[r²SCAN+rVV10] freestanding ZrO2 membrane with (001) faces and 6 cation layers, derived from the tetragonal P42/nmc polymorph, indices based on a 3.6 × 3.6 × 5.2 Å unit cell, +3% in-plane biaxial strain, no adsorbates, symmetry imposed (remark: not checked against measurements; keeps its phase only while its symmetry is held): ⟨q_Bader⟩ of cations in cation layer 1 (surface layer = 1, average of both faces) = 2.61 e, ⟨q_Bader⟩ of cations in cation layer 2 (surface layer = 1, average of both faces) = 2.67 e, ⟨q_Bader⟩ of cations in cation layer 3 (surface layer = 1, average of both faces) = 2.68 e